At the PBE+D3(BJ) level, Bi2Sb2S3Te3 [R3m] (remark: without LO-TO splitting) shows an ω_max(Γ) of 240 1/cm.

At the PET-OMat-S (machine-learned potential) level, InB3N4 [P-43m] shows a Voigt–Reuss–Hill shear modulus of 119.8 GPa, an E_VRH of 310.5 GPa, a second-order elastic constant C11 of 410.1 GPa, a second-order elastic constant C12 of 176.0 GPa, a second-order elastic constant C44 of 121.6 GPa and a Hill-averaged Poisson ratio of 0.296.

According to PBE, CSi3 [Fmm2] has an average volume per atom of 15.5 Å³ per atom.

At the CHGNet 0.3.0 (machine-learned potential) level, Al1 As2 In2 Sb1 [#44] ([001] axis strained uniaxially by +2%) (remark: without LO-TO splitting) shows an ω_max(Γ) of 244 1/cm.

At the TPSS level, Pd2 S3 Se1 [#7] shows a DOS within ~0.4 eV of E_F of 0.169 states/eV per atom.

According to AM05, Al1 Ga1 N1 P1 [#25] (+2% biaxial strain parallel to (001), zero out-of-plane strain) (remark: doubtful) has a DOS within ~0.2 eV of E_F of 0.030 states/eV per atom.

According to PBEsol, MgSiO3 [C2/m] (+3% biaxial strain in the (001) plane) has an electron effective mass m* of 0.43 m_0.

According to PBEsol, Cr1 N4 Nb2 W1 [#38] (biaxial ε_∥ = +1%, (001) plane) has an average volume per atom of 10.1 Å³ per atom.

At the MS2 level, Ta3 W5 [#47] shows a formation enthalpy of -0.07 eV per atom.

According to SCAN, Ge1 Ni2 Pt2 Si3 [#6] has a DOS within ~0.2 eV of E_F of 0.247 states/eV per atom.

At the PBE level, O5 Ti1 W1 [#38] (biaxial ε_∥ = +2.4%, (010) plane) shows an a-axis length of 3.878 angstrom, a cell parameter along the b axis of 3.778 angstrom, a unit-cell parameter c of 13.15 angstrom, a mass per unit volume of 5.372 g/cm3, an avg. NN distance r_NN of 1.914 angstrom and a smallest first-neighbour distance of tungsten of 1.823 angstrom.

According to SevenNet-0 (machine-learned potential), ZnHfO3 [R3c] has a Voigt–Reuss–Hill shear modulus of 71.78 GPa, an E_VRH of 190.3 GPa, a second-order elastic constant C11 of 297.5 GPa, a second-order elastic constant C12 of 150.5 GPa, a second-order elastic constant C13 of 126.4 GPa and a second-order elastic constant C33 of 247.8 GPa.

According to revPBE, As3 Ga7 P4 [#8] (remark: doubtful) has an electron effective mass m* of 0.09 m_0.

In experiments on C (Fd-3m), the band gap is 5.47 eV (diamond II). At the GW (G0W0 from PBE) level, C [Fd-3m] shows a calculated bandgap of 5.46 eV.

According to PBE, Fe2PtNi [P2/m] (-1.5% biaxial strain in the (001) plane) has an average volume per atom of 12.5 Å³ per atom.

At the PBE level, Ga4 La1 Pt4 Y1 [#99] (under 16 GPa pressure) (remark: doubtful) shows a DOS at the Fermi level of 0.551 states/eV per atom.